DFT results

Crystal, Space group, Case, Functional, Electron affinity [eV]
InGaSb2, P3m1, "(11-20) surface, 8.9 Å film", GGA-PBEsol, 3.87
Al2PAs, R3m, "(11-20) surface plane, 17.8 Å thick", HSE06, 4.28
dimagnesium stannide, -, "(111)-oriented film, thickness ≈ 12 Å", PW91, 3.28
calcium dichloride, Fm-3m, "(110) surface plane, 4.7 Å thick", HSEsol, 1.60